## Sr$_{2}$SbAs$_{5}$ (Cm, #8)
rev-vdW-DF2 results
remark: doubtful: it includes the strain energy of another functional's geometry
energy relative to the composition-weighted average of SrSb$_{3}$ and SrAs$_{3}$ in their C2/m forms: 5.094 meV atom⁻¹